First-principles data

| formula | space group | system | theory | remark | result |
|---|---|---|---|---|---|
| an adatom of W on free-standing monolayer 2H-MoS2 | - | - | r²SCAN+rVV10 + spin-orbit coupling | the same atoms are lower as another defect; such values missed their lab check | transition level above valence band (0/-1) 1.70 eV; transition level below conduction band (0/-1) 0.03 eV; transition level relative to the vacuum level (0/-1) -4.43 eV |
| 3C-SiC | F-43m | vacancy of C next to a vacancy of C, in its lowest form at each charge | DD-r²SCAN | not checked against measurements | transition level above valence band (+1/0) 1.98 eV; pressure coefficient of the transition level's height above the valence band (+1/0) 6 meV/GPa; pressure coefficient of the transition level's depth below the conduction band (+1/0) -7 meV/GPa |
| o-hafnium dioxide | Pca21 | Pd-on-Hf substitution | DD-RSH-CAM | less sure for a partly filled d or f shell | transition level above valence band (+1/0) 1.68 eV; transition level below conduction band (+1/0) 5.43 eV; transition level above valence band (0/-1) 2.38 eV; transition level below conduction band (0/-1) 4.72 eV; transition level above valence band (-1/-2) 3.06 eV; transition level below conduction band (-1/-2) 4.05 eV |
| tetragonal zirconium oxide | - | Ni-on-Zr substitution | DD-RSH-CAM | less sure for a partly filled d or f shell; this method missed its lab check | transition level above valence band (+5/+3) 1.46 eV; transition level below conduction band (+5/+3) 5.20 eV; transition level above valence band (+3/-1) 2.16 eV; transition level below conduction band (+3/-1) 4.50 eV; transition level above valence band (-1/-2) 2.24 eV; transition level below conduction band (-1/-2) 4.42 eV |
| β-Si3N4 | P63/m | O on N's site next to Si on N's site, in its lowest form at each charge | DFT-r2SCAN | not checked against measurements | transition level above valence band (-1/-2) 3.77 eV; pressure coefficient of the transition level's height above the valence band (-1/-2) 0 meV/GPa; pressure coefficient of the transition level's depth below the conduction band (-1/-2) 14 meV/GPa |
| gallium(III) antimonide | - | Cu-on-Ga substitution | r²SCAN+rVV10 with HSE06 band edges | an unsure finite-size correction; spin-orbit coupling matters here, and is left out; less sure for a partly filled d or f shell; may be too deep; a charge may not be stable; only probably shallow; this method missed its lab check | transition level above valence band (0/-1) 0.14 eV; transition level below conduction band (0/-1) 0.74 eV |
| wurtzite GaN | P63mc | K on Ga's site | DD-RSH-CAM | - | transition level above valence band (+1/0) 1.24 eV; transition level below conduction band (+1/0) 2.39 eV; transition level above valence band (0/-1) 1.59 eV; transition level below conduction band (0/-1) 2.04 eV; transition level above valence band (-1/-2) 2.01 eV; transition level below conduction band (-1/-2) 1.62 eV |
| P on Se's site beside a vacancy of Se in the same plane in free-standing monolayer 2H-WSe2 | - | - | DFT-HSE06 | depends on the cell's size; such values missed their lab check | transition level above valence band (+1/0) -0.27 eV; transition level below conduction band (+1/0) 2.34 eV; transition level relative to the vacuum level (+1/0) -5.74 eV |
| Si2ON2 | Cmc21 | Mo on Si's site | DD-RSH-CAM | less sure for a partly filled d or f shell; the host's gap may be too wide | transition level above valence band (-1/-3) 7.14 eV; transition level below conduction band (-1/-3) 0.97 eV |
| ordered Hf0.5Zr0.5O2 | P-1 | N at an interstitial site, chemically ordered alloy | DD-RSH-CAM | a lower state may be missing; this method missed its lab check | transition level above valence band (+3/+2) 1.67 eV; transition level below conduction band (+3/+2) 4.85 eV; transition level above valence band (+2/+1) 2.88 eV; transition level below conduction band (+2/+1) 3.64 eV; transition level above valence band (+1/-1) 3.27 eV; transition level below conduction band (+1/-1) 3.24 eV |
| a-InGaZnO4 (cooled at 3 K/ps) with interstitial O | - | at a site where it rests at charge 0 as a peroxide ion, with O bonded to Ga at 2.04 Å, Zn at 2.13 Å, In at 2.27 Å, and O bonded to In at 2.16 Å, In at 2.20 Å | DFT-r2SCAN | a learned potential made the glass; not checked against measurements, and a related check on crystals missed; one site in one model; includes a lasting rearrangement of the glass | transition level above valence band (0/-2) 0.72 eV |
| hexagonal boron nitride | - | Rh-on-B substitution | G0W0 from r²SCAN + r²SCAN+rVV10 relaxation energies | less sure for a partly filled d or f shell; a charge may not be stable; an unsure finite-size correction; the host's gap may be too narrow; not converged with the cell's size; not checked against measurements | transition level above valence band (+2/+1) 0.07 eV; transition level above valence band (-2/-3) 5.73 eV |
| W-substitutional Zr in freestanding ML 2H-WS2 | - | - | dielectric-dependent range-separated hybrid r²SCAN | such values missed their lab check | transition level above valence band (0/-1) 1.13 eV; transition level below conduction band (0/-1) 1.80 eV; transition level relative to the vacuum level (0/-1) -5.30 eV; transition level above valence band (-1/-2) 2.19 eV; transition level below conduction band (-1/-2) 0.74 eV; transition level relative to the vacuum level (-1/-2) -4.25 eV |
| quartz (silicon(IV) oxide) | P3221 | F-vacancy pair (F_O–Vac_Si), lowest-energy configuration for each charge state | DFT-r2SCAN | not checked against measurements | transition level above valence band (+1/0) 1.79 eV; pressure coefficient of the transition level's height above the valence band (+1/0) 28 meV/GPa; pressure coefficient of the transition level's depth below the conduction band (+1/0) 65 meV/GPa |
| ferroelectric lithium metatantalate | - | Zn-on-Li substitution | DFT-HSE06 | a less sure level; may be too deep; the host's gap is unsure; this method missed its lab check | transition level above valence band (+1/0) 5.24 eV; transition level below conduction band (+1/0) 0.24 eV |
| alpha-aluminum trifluoride | - | Fe-on-Al substitution | DFT-HSE06 | less sure for a partly filled d or f shell; a charge may not be stable; the carriers may be the host's own; the host's gap may be too narrow; this method missed its lab check | transition level above valence band (+2/+1) 0.08 eV; transition level below conduction band (+2/+1) 10.46 eV |
| c-indium sesquioxide | - | Au-on-In substitution, lowest-energy configuration for each charge state | DFT-r2SCAN | its two charges lie on unlike sites or axes; not checked against measurements | transition level above valence band (+2/0) 0.81 eV; pressure coefficient of the transition level's height above the valence band (+2/0) 13 meV/GPa; pressure coefficient of the transition level's depth below the conduction band (+2/0) 21 meV/GPa |
| beta-Ga2O3 | C2/m | interstitial F | DD-RSH-CAM | a lower state may be missing; the guest may have taken a host atom's site; the host's gap may be too wide; this method missed its lab check | transition level above valence band (+2/+1) 2.22 eV; transition level below conduction band (+2/+1) 3.54 eV; transition level above valence band (+1/-1) 3.01 eV; transition level below conduction band (+1/-1) 2.75 eV |
| tetragonal BaTiO3 | P4mm | Ni on Ba's site | G0W0 from r²SCAN + r²SCAN relaxation energies | the perfect host is probably unstable at 0 K; less sure for a partly filled d or f shell; the host's gap is unsure; a doubtful quasiparticle; not converged with the cell's size; not checked against measurements | transition level above valence band (+1/0) 1.56 eV |